Computed values

r²SCAN+rVV10 run on Pnma Pd3B(010) on Pnma LaInO3(110) finished: shortest interfacial contact distance = 2.12 Å, dipole-induced potential shift at the interface = 1.12 eV